First-principles data

| crystal | space group | functional | result |
|---|---|---|---|
| CdThV$_{2}$O$_{8}$ | I-4m2, tetragonal | HSE06 | theoretical minimum direct band gap 4.62 eV |
| platinum dioxide (PtO$_{2}$) | P6$_{3}$mc, hexagonal | HSE06 | theoretical minimum direct band gap 3.65 eV |
| CsBO2 | C2 | HSE06 | theoretical minimum direct band gap 5.46 eV |
| BaMg$_{2}$BiSb | P3m1, trigonal | HSE06 | theoretical minimum direct band gap 1.51 eV; density 5.16 g/cc; E$_{hull}$ (compound itself excluded from the hull) 2 meV per atom |